[PET-MAD-S 1.6 (machine-learned potential)] MgZnS2 (I-42d): ΔE relative to R3m = -9.04 meV atom⁻¹
[MS2] AlSe (#194) (remark: doubtful: it includes the strain energy of another functional's geometry): ΔE relative to R3m = 425.1 meV atom⁻¹